| crystal | symmetry | theory | density of states within about 0.4 eV of the Fermi level [states/eV per atom] |
|---|---|---|---|
| cubic Te (tellurium) | Pm-3m, No. 221 | rev-vdW-DF2 | 0.567 |